Within PBEsol, Zr3As2O3 (space group Cmcm) is found to have a calculated bandgap energy of 0.00 eV.
Within HSE06, ZrCoSi₂ (space group #166) is found to have a calculated bandgap energy of 0.00 eV.